{"compound": "bare, unpassivated (110) RuAl", "system": "surface Ru atom (bonded to 6 Al and 4 Ru, and to N of the adsorbate; 0.2 Å above the adsorbate-free surface's top heavy atom) beside intact adsorbed HNEt2, coverage 1.00 per nm²", "method": "RPBE ΔSCF on r2SCAN+rVV10 geometries", "remark": "its lab check passed, but had no case like this", "Ru 3d5/2 core-level shift with respect to the substrate line [eV]": 0.15}